{"formula": "OH-covered monoclinic HfO₂(-111) (2.3 terminal OH nm⁻², 2.3 bridging OH nm⁻²)", "case": "band of the C-H stretch of CH2 bonded to C and Ga (mixed with the C-H stretch of CH3 bonded to C; the higher in wavenumber of 2 such; one mode per cell) at the reacting site after the step O-H* + GaEt3 → O-GaEt2* + C2H6, lateral cell size 1.3 nm²", "xc": "r2SCAN+rVV10", "remark": "not checked against measurements; the product may have lower forms", "IR intensity per cell with the field normal to the surface [km/mol]": 0.0}
{"formula": "heavily Pb-doped Si₃Ge (P-4m2) with 6.25% substitution on the Ge sublattice (7.5×10²⁰ cm⁻³)", "case": "ordered-alloy model without spin-orbit coupling, periodic arrangement of neutral dopant atoms, undoped bulk r2SCAN cell dimensions", "xc": "LAK on r2SCAN geometries", "remark": "not checked against measurements", "number of free carriers per dopant atom in the host bands": 0.00}
{"formula": "wet-etch reaction in which aqueous F⁻ breaks the Si-Si bond of silicon modeled as a Si(SiH₃)F₂-SiH₃ cluster", "case": "with 2 extra explicit water molecules and 1 M etchant, via an associative route", "xc": "r2SCAN-D4/SMD//B3LYP-D4", "remark": "this method missed its lab check", "ΔG_RC relative to isolated reactants (T = 25 °C) [kJ/mol]": 19.1, "relative Gibbs energy of TS1 (Si-F formation, 25 °C, separated reactants taken as zero) [kJ/mol]": 19.8, "G_rel of the 1st intermediate (adduct, T = 25 °C, referenced to separated reactants) [kJ/mol]": -26.6, "Gibbs energy of the second transition state relative to the separated reactants (Si-O forms and Si-Si breaks, 25 °C) [kJ/mol]": 32.4, "G(INT2) − G(separated reactants) at 25 °C (bond broken, new group on the center) [kJ/mol]": 25.0, "G(TS3, 2 H transfers) − ΣG(isolated reactants) at 25 °C [kJ/mol]": 15.7}
{"formula": "bare Pd(111)", "case": "C atom (bonded to O and 2 C, and to Pd of the surface; C-O 1.34 Å, C-C 1.43 to 1.49 Å, C-surface Pd 2.23 Å) of intact adsorbed acetylacetone (enol), coverage 0.95 per nm²", "xc": "RPBE ΔSCF on r2SCAN+rVV10 geometries", "remark": "its lab check passed, but had no case like this", "C 1s binding energy (referenced to the Fermi level, calibrated to one measured line) [eV]": 285.75}
{"formula": "baddeleyite (ZrO₂)", "case": "vacancy-gallium pair (V_{O}–Ga_{Zr}), lowest formation energy configuration for each q", "xc": "HSE06", "remark": "its two charges lie on unlike sites or axes; not checked against measurements", "(+/-) thermodynamic transition level above the valence band edge [eV]": 3.77, "∂(ε(+1/-1) − E_VBM)/∂P [meV/GPa]": 7, "rate of change with pressure of E_C − E_T for the (+1/-1) level [meV/GPa]": -11}
{"formula": "amorphous In-Ga-Zn oxide (In:Ga:Zn = 1:3:6)", "case": "In atom (bonded to 5 O; 3.72 Å from the defect) at interstitial H (charge -1; as H on metal; nearest metals Zn at 1.6 Å, Zn at 1.8 Å, Ga at 2.5 Å, Zn at 3.1 Å and In at 3.2 Å)", "xc": "LAK on r2SCAN geometries", "remark": "such values missed their lab check, which had only other elements; a learned potential made the glass; usually not the lowest form at this charge", "¹¹⁵In C_Q [MHz]": 167}
{"formula": "ZnMgSe₂", "sg": "P-4m2", "case": "nickel at an interstitial site (Niᵢ), ordered alloy, chemical potentials referenced to the elemental phases", "xc": "rev-vdW-DF2 with HSE06 band edges", "remark": "a lower state may be missing; not checked against measurements", "energy of defect formation with the Fermi level at the gap centre [eV]": 1.80, "most stable charge state with the Fermi level at midgap [e]": 0.00}
{"formula": "a-InGaZnO₄ at a low density of 4.75 g/cm³", "case": "In atom (with a share of the trapped electrons; neighbours O at 2.11, 2.13 and 2.13 Å; nearest metal Ga at 2.63 Å; 1.46 Å from the defect) at an O vacancy (charge 0; the missing O was bonded to 2 In and 1 Ga; nearest metals In at 1.5 Å, Ga at 1.7 Å, Zn at 2.5 Å, In at 2.7 Å and Ga at 3.0 Å)", "xc": "HSE06 on r2SCAN geometries", "remark": "such values missed their lab check, which had only other elements; a learned potential made the glass; includes a lasting rearrangement of the glass", "¹¹⁵In C_Q [MHz]": -284, "electric field gradient asymmetry parameter": 0.77}
{"formula": "Zn_6 cluster on the clean GaAs(110) surface", "case": "putative global minimum, unreacted with the surface", "xc": "PBEsol", "remark": "the same calculation in r2SCAN+rVV10 missed its lab check; the flat form isn't level", "energy gain per atom on clustering of isolated adatoms (positive if clustering is favourable) [eV]": 0.07, "dissociation energy for loss of one atom as an isolated adatom [eV]": 0.24, "E_f/atom, referenced to the bulk metal [eV]": 0.55, "binding energy per atom relative to free atoms (positive = bound) [eV]": 1.04, "fragmentation energy into adsorbed clusters of 4 and 2 atoms [eV]": 0.44, "fragmentation energy into adsorbed clusters of 3 and 3 atoms [eV]": -0.01}
{"formula": "Ru(tmm)(CO)₃* → Ru(CO)₃* + tmm* on Ru(10-15) precovered with 8.9 O per nm²", "case": "1.69 nm² cell, tmm: trimethylenemethane", "xc": "r2SCAN+rVV10//rev-vdW-DF2", "remark": "the same calculation in rev-vdW-DF2 missed its lab check on clean surfaces' barriers; the layer rearranges into a higher form than its reference, and a lower one may exist; an adsorbed state may be short-lived; the layer has a lower arrangement that the search missed; the search may have missed a lower arrangement of the layer", "activation energy (E_a) relative to the adsorbed reactant state [eV]": 1.18}
{"formula": "one Ir interstitial in carbon-doped oxide (SiCOH) with one in four bridges being CH₂", "case": "charge state q = +2, electron chemical potential at midgap, average over the cells' most stable sites", "xc": "DD-PBE0 on r2SCAN geometries", "remark": "not checked against measurements; the glass is a bond-switching model; an electronic state is unsure; this method may prefer other sites", "formation energy with μ_Ir set to the energy of an isolated Ir atom [eV]": 0.98}
{"formula": "ring-opening reaction of cyclo[CCCHCHCHCH]* to adsorbed CCHCHCHCHC over Ir(100)", "xc": "r2SCAN+rVV10//rev-vdW-DF2", "remark": "the same calculation in rev-vdW-DF2 missed its lab check", "activation energy (E_a) relative to the adsorbed reactant state [eV]": 1.63}
{"formula": "niobium at the coincidence-lattice interface of rhodium (111) with the oxygen-terminated (0001) face of α-quartz SiO₂", "case": "areal solute density 1/0.81 nm⁻², commensurate 13:4 surface cells, θ = 13.9°, ε(SiO₂) = -1.5%, -1.5%", "xc": "RPBE", "remark": "the same calculation in r2SCAN missed its lab check; an idealized interface, with no sites tried inside the SiO2; may depend strongly on the coverage; the fracture surfaces are metastable; the bare oxygen-rich face may have a lower form", "Rice-Wang ΔW_sep per solute, solute retained on the cleaved Rh surface (< 0 embrittling) [eV]": 2.29}
{"formula": "bare β-Ga2O3(010)", "case": "ordered monolayer of C6H6O (R-OH → RO* + H*, R = phenyl, H* on a surface anion)", "xc": "optB88-vdW on rev-vdW-DF2 geometries", "remark": "not checked against measurements; the uncoated surface has a lower, rebuilt form; a small difference, which magnifies errors", "differential reaction energy per molecule from 2.91 to 4.37 molecules/nm² (negative = favorable) [eV]": -2.0}
{"formula": "HfF4(100)", "case": "reaction Hf* + 4 F* + 3 iPrOH(g) → Hf vacancy + HfF(OiPr)3(g) + 3 HF(g) at a top Hf atom (originally bonded to 6 F), 1.52 nm² cell", "xc": "ωB97M-V//r2SCAN+rVV10", "remark": "r2SCAN+rVV10 missed its lab check on which materials etch", "overall reaction energy per removed atom [eV]": 4.80}
{"formula": "α-cristobalite SiO₂(101) surface with 4.9 single silanol groups per nm²", "case": "loss peak (mostly the symmetric C-H stretch of CH3 bonded to Si) in the infrared difference spectrum (after less before, reacting groups only, field normal to the surface, 20 cm-1 line width) of the step O-SiMe3* + MoO2Cl2 → O-MoO2Cl* + SiMe3Cl (earlier: SiMe3(NMe2) binds at O-H and loses NMe2 as HNMe2), lateral cell size 1.6 nm²", "xc": "r2SCAN+rVV10", "remark": "not checked against measurements; the product may have lower forms", "lost infrared intensity, normalised to one cell and quoted for a single line of matching height [km/mol]": 2.1}
{"formula": "amorphous indium-zinc oxide (1:3 In:Zn)", "case": "O atom (neighbours Zn at 1.94 Å (which has 4 O), Zn at 1.99 Å (4 O), Zn at 2.06 Å (4 O), Zn at 2.07 Å (4 O); 3.94 Å from the defect) at an O vacancy (charge 0; the missing O was bonded to 4 Zn; nearest metals Zn at 1.2 Å, Zn at 1.5 Å, Zn at 2.6 Å, Zn at 3.0 Å and Zn at 3.0 Å)", "xc": "r2SCAN with a full core hole", "remark": "such values missed their lab check; a learned potential made the glass; it may ionize in a larger cell; includes a lasting rearrangement of the glass", "O K-edge NEXAFS onset shift referenced to the same atom without the defect [eV]": -0.14, "defect-induced shift of the same atom's O K-edge absorption centroid [eV]": -0.11}
{"formula": "polar o-phase (Pca21) ZrO₂ (010) film with 6 layers of metal ions and vacuum on both sides", "case": "polarization along c, 2×1 in-plane cell, no adsorbates, 1 Si-for-Zr substitutions per 54 Å² cell, dopants one cation layer below the surface", "xc": "PBEsol on r2SCAN+rVV10 geometries", "remark": "not checked against measurements", "solution energy with α-cristobalite consumed and monoclinic ZrO₂ released [eV per Si]": 0.498, "E_vac offset change vs. undoped film (dopant-side face − far face) [eV]": -0.28}
{"formula": "bimolecular oxidative-addition reaction between Pt(CH₃)₂(CO)₂(g) and HI(g) producing PtH(CH₃)₂I(CO)₂(g)", "xc": "PBE0-D3(BJ)//ωB97X-D3(BJ)", "remark": "the same calculation in ωB97M-V missed its lab check on activation energies", "singlet TS enthalpy relative to isolated reactants (T = 298 K) [kJ/mol]": 66.1}
{"formula": "tetragonal rutile SnO₂", "case": "palladium at the tin position (Pd_{Sn}), charge -1, spin 1/2, about C2h symmetry, nucleus: Pd with 6 O at 2.03 to 2.19 Å, part of the defect and with the most spin", "xc": "r2SCAN on HSE06 geometries", "remark": "transition-metal guests' couplings missed their lab check; the orbital term is left out, and may be large", "Pd-105 anisotropic hf coupling b (A_parallel = a_iso + 2b) [MHz]": -36.3}
{"formula": "amorphous gallium-zinc oxide (1:2 Ga:Zn)", "case": "O atom (bonded to 1 Ga and 3 Zn; 3.13 Å from the defect) at an O vacancy holding one H (charge -1; as H on metal; the missing O was bonded to 1 Ga and 3 Zn; nearest metals Zn at 1.7 Å, Ga at 1.9 Å, Zn at 1.9 Å, Zn at 2.0 Å and Zn at 3.5 Å)", "xc": "r²SCAN", "remark": "not checked against measurements; a learned potential made the glass; it may ionize in a larger cell; metals trap two of the electrons, and in HSE06 such forms are almost never as stable as charge +1; without the cell's charged background, about 0.2 eV higher per unit of positive charge; with the core hole its sign may differ", "initial-state chemical shift of the O 1s binding energy from its mean in the defect-free film [eV]": 0.01, "O 1s binding energy shift in the initial-state approximation, relative to the same atom without the defect [eV]": -0.04}
{"formula": "amorphous multicomponent oxide with In, Ga and Zn cations in a mole ratio of 1:4:1", "case": "H atom (neighbours Ga at 1.63 Å (which has 5 O), Ga at 1.65 Å (5 O); nearest O at 2.34 and 2.41 Å) at interstitial H (charge -1; as H on metal; nearest metals Ga at 1.6 Å, Ga at 1.6 Å, Ga at 2.5 Å, Ga at 3.1 Å and Ga at 3.3 Å)", "xc": "r²SCAN", "remark": "such values missed their lab check, which had only other elements; a learned potential made the glass; usually not the lowest form at this charge; includes a lasting rearrangement of the glass", "C_Q(²H) [MHz]": 0.116, "electric field gradient asymmetry parameter": 0.11}
{"formula": "reaction 7/6 [Al(N(CH3)2)3]2(g) + TiI4(g) → TiAl(s) + 4/3 AlI3(g) + 7/2 HN(CH3)2(g) + 7/2 CH3NCH2(g)", "xc": "ωB97M(2) with measured sublimation enthalpies and rev-vdW-DF2's formation energy of the solid", "remark": "the same calculation in ωB97M-V missed its lab check", "change in enthalpy on reaction, ΔH, at 298 K [eV]": 7.97}
{"formula": "(100)-oriented molybdenum with 7.6 × 10¹⁴ fluorine atoms/cm² added to its bare surface", "case": "recoil ejection of MoF from the surface, kick along the outward normal to the group MoF as a whole with ligands that it shared with its neighbours, which has 8 Mo-Mo and 1 F-Mo bonds to the surface and whose Mo lies 1.60 Å below the highest atom, 0.79 nm² cell at 0 K", "xc": "r2SCAN molecular dynamics", "remark": "this method missed its lab check on differences between elements' cohesive energies; the threshold for a recoil of one of its atoms alone could be quite different", "critical recoil energy [eV]": 7.41, "ratio of the recoil energy threshold to the removal energy with atoms held fixed": 1.06}
{"formula": "BiSbTe₃", "sg": "P2/m", "case": "gallium at the antimony position (Ga_{Sb}), ordered alloy", "xc": "DD-RSH-CAM", "remark": "a further charge may be stable; a charge may not be stable; a lower state may be missing; this method missed its lab check", "lowest stable charge state [e]": -2}
{"formula": "wurtzite GaN", "sg": "P63mc", "case": "Mn on Ga's site next to interstitial Be, charge +1, spin 5/2, about Cs symmetry, nucleus: Ga with 4 N at 1.91 to 1.96 Å, 3.18 Å from the atom with the most spin, mean of 2 alike", "xc": "HSE06", "nuclear quadrupole coupling constant (NQCC) of gallium-69 [MHz]": 9.89, "asymmetry parameter η": 0.85, "spin-up minus spin-down electron count in the atom's Voronoi cell [electrons]": 0.009, "atomic s spin population ρ_s (PAW sphere) [electrons]": 0.002, "atomic p spin population ρ_p (PAW sphere) [electrons]": 0.004, "d-orbital spin population in the atom's PAW sphere [electrons]": 0.002}
{"formula": "an O vacancy with added Cl near the interface of amorphous HfO2 on monolayer MoS2", "case": "1.1 Å into the amorphous HfO2 from interface 1", "xc": "HSE06+D3(BJ)", "remark": "one site in one model", "M_tot (spin) for charge state +1 [μ_B]": 0.00, "minimum bond length at the Cl atom (Cl–Hf bond), charge state +1 [Å]": 2.488, "IAO charge of the Cl atom, charge state +1 [e]": -0.26}
{"formula": "amorphous indium-zinc oxide (5:1 In:Zn)", "case": "In atom (bonded to 6 O; 3.87 Å from the defect) at an O vacancy (charge +2; the missing O was bonded to 3 In; nearest metals In at 1.9 Å, In at 2.0 Å, In at 2.2 Å, In at 3.7 Å and In at 3.9 Å)", "xc": "HSE06 on r2SCAN geometries", "remark": "such values missed their lab check, which had only other elements; a learned potential made the glass", "¹¹⁵In C_Q [MHz]": -275}
{"formula": "atomic N adsorbed on bare rutile GeO2(110)", "case": "coverage 0.93 per nm²", "xc": "r2SCAN+rVV10", "E_def(surface) [eV]": 2.11, "ΔE_int of the deformed adsorbate and slab [eV]": -3.22, "adsorption energy contribution from nonlocal vdW correlation [eV]": -0.13, "adsorption ΔZPE [eV]": 0.08, "top harmonic vibrational wavenumber of the adsorbate [cm⁻¹]": 807}
{"formula": "cubic Y₂O₃", "sg": "Ia-3", "case": "antimony at the yttrium position (Sb_{Y}), charge -3, spin 1/2, on the Y site with 6 O at a mean 2.28 Å, about C2 symmetry, nucleus: Y with 6 O at 2.19 to 2.35 Å, 5.85 Å from the atom with the most spin, mean of 2 alike", "xc": "r2SCAN on HSE06 geometries", "remark": "this charge is never the stable one; the isotropic part lacks core polarization", "isotropic hyperfine constant a of yttrium-89 [MHz]": -4.70, "axial component b of the ⁸⁹Y hyperfine tensor (where A∥ = a + 2b) [MHz]": -0.23}
{"formula": "slab model of the tetragonal Hf₀.₅Zr₀.₅O₂ (112) surface (P42/nmc, free-standing, 8 cation layers)", "case": "Miller indices referred to a 3.6 × 3.6 × 5.2 Å cell, alternating Hf and Zr planes, 1 O each replaced by 2 Cl per surface per 37 Å² cell", "xc": "r2SCAN+rVV10", "remark": "not checked against measurements; it may have no barrier to the lower form; only metastable", "in-plane cation–anion polar displacement magnitude δ_∥ at the film center [Å]": 0.024, "magnitude of the out-of-plane cation off-centering relative to the anions at the slab center [Å]": 0.003}
{"formula": "Ti diffusing along a symmetric Σ5 (210)[001] tilt boundary in BCC tungsten", "xc": "r²SCAN", "remark": "this method missed its lab check", "Ti_W–V_W pair migration barrier along [1-20] [eV]": 3.64, "E_m of the Ti interstitial/interstitialcy along [001] [eV]": 0.43}